Calculated properties

* Cd2SSe [P3m1], +3.38% shear strain between [11-20] and [1-100]: HSE06@PBE calculated electronic band gap 1.4 eV
* MnIr3O8 [R-3m]: HSE06 calculated electronic band gap 0.0 eV
* CS2 [P42/mnm]: M08-SO calculated electronic band gap 6.2 eV
* Sc3Co4Zn [R-3m]: PET-OMat-S (machine-learned potential) frequency of the lowest Γ-point optical mode (negative values denote imaginary frequencies) 119.2 cm^-1
* In4N2AsSb [P-4m2], +1.5% uniaxial strain along [100], other dimensions held: optB88-vdW mean density of states in a window of roughly ±0.2 eV centred on EF 0.254 states/eV per atom
* Fe6AlGe [P-6m2], NM calculation: HSE06 mean density of states in a window of roughly ±0.2 eV centred on EF 0.713 states/eV per atom
* AuBiO2 [P63/mmc]: optPBE-vdW formation energy -0.9 eV/atom
* Na4CdAs2 [R-3m], (0001)-plane biaxial strain: +2.4%: optB88-vdW average volume per atom 29 Å^3/atom
* MoPd [Pmma], under biaxial strain of +4.5% in the (100) plane, other dimensions fixed: PBEsol mean density of states in a window of roughly ±0.2 eV centred on EF 0.901 states/eV per atom, Fermi velocity averaged over the Fermi surface 3.273 10⁵ m/s, strain energy per atom 94.35 meV per atom, mean biaxial stress (tension positive) 20.14 GPa
* YPd2Bi [P4/mmm], ordering with P4/mmm symmetry, 67% of pairs unlike: r2SCAN ΔE vs. Fm-3m order 96.51 meV per atom
* Nb2AgTe4 [P3m1]: vdW-DF3-opt2 mean density of states in a window of roughly ±0.2 eV centred on EF 0.637 states/eV per atom
* Sr4AuHg3 [Pmm2]: vdW-DF2 calculated electronic band gap 0.0 eV
* FeCo3Ni2 [Cmmm]: PBEsol average volume per atom 11 Å^3/atom
* SrPdBr6 [R-3m]: PET-MAD-S 1.6 (machine-learned potential) average volume per atom 33 Å^3/atom
* Ba2PH [P4/nmm]: PBEsol formation energy -0.8 eV/atom
* K2Cu2CrTe4 [C2/m]: HSE06 mean density of states in a window of roughly ±0.2 eV centred on EF 0.213 states/eV per atom, spin polarisation near the Fermi level 7.88 %, largest local spin magnetic moment μ_spin 3.455 Bohr magnetons
* NaNdO2 [R-3m]: SevenNet-l3i5 (machine-learned potential) formation energy -2.6 eV/atom
* MnNi2 [C2/m]: PET-OMat-S (machine-learned potential) G_VRH 65.03 GPa, E_Hill 168.7 GPa, ν (Hill average) 0.297, longitudinal wave velocity of the polycrystalline aggregate 5.227 km s⁻¹, isotropic aggregate VS 2.809 km s⁻¹, Debye temperature (elastic) 412.8 K
* Zr2MnZn [P4/mmm]: PBEsol+DMFT largest local d moment surviving at long times in the paramagnet 0.733 Bohr magnetons, largest instantaneous d-shell magnetic moment 2.081 Bohr magnetons, QP mass enhancement 1.385
* K2MnGeF6 [R-3], (0001)-plane biaxial strain: -1%: WC largest local spin magnetic moment μ_spin 4.549 Bohr magnetons
* ZnH12TeO9 [R3], pressure: 3 GPa: HSE06 lattice parameter a 8.885 Å, length of lattice vector c 8.507 Å, mass density 2.990 g/cm3, average nearest-neighbour interatomic distance 1.153 Å, mean distance d_avg of the 6 nearest atoms from the Zn site 2.097 Å
* Au8InSn2 [C2/m]: PBEsol mean density of states in a window of roughly ±0.4 eV centred on EF 0.337 states/eV per atom
* Ag2AuIn [P4/mmm]: PBEsol second-order elastic constant C13 101.2 GPa, second-order elastic constant C33 137.2 GPa, second-order elastic constant C44 37.44 GPa, ν (Hill average) 0.395
* Sn6H16O4P2 [P-1], (100)-plane biaxial strain: +0.75%: r²SCAN+D3(BJ) direction-averaged hole mass mh (harmonic mean) 1.403 m_e, strain energy per atom 0.080 meV per atom, mean biaxial stress (tension positive) 0.190 GPa
* Li3ScBi2 [P-3m1]: SevenNet-0 (machine-learned potential) frequency of the lowest Γ-point optical mode (negative values denote imaginary frequencies) 62.18 cm^-1
* Sr3Ga2Se6 [I4/mmm]: TM formation energy -1.3 eV/atom
* SnGe4Se2Te3 [R3m]: r²SCAN-L (remark: doubtful: the gap is so narrow that the bands may be crossed or inverted) calculated Eg^dir 0.205 eV
* CrFe3 [Pm-3n]: LAK (remark: doubtful) average volume per atom 13 Å^3/atom
* PdPtBi2O8 [P2/m]: r2SCAN mean density of states in a window of roughly ±0.4 eV centred on EF 0.329 states/eV per atom
* γ-tellurium(IV) oxide, +2% [001] uniaxial strain: HSE06+BSE Eb (lowest direct exciton) 0.524 eV, E_opt (first bright exciton) 4.063 eV, absorption edge at α = 10 μm⁻¹ 3.887 eV, reflectance (589 nm) 16.05 %, refractive index at 589 nm 2.337 [expt.: unstrained TeO2 (amorphous): refractive index 2.239 (at 486.1 nm, ellipsometry)]
* TiMo4 [C2/m]: PBEsol mean density of states in a window of roughly ±0.2 eV centred on EF 0.605 states/eV per atom
* Cs2SeS2 [Cmc21], -1% [001] uniaxial strain: SevenNet-0 (machine-learned potential) strain energy per atom 0.121 meV per atom, tension-positive uniaxial stress -0.099 GPa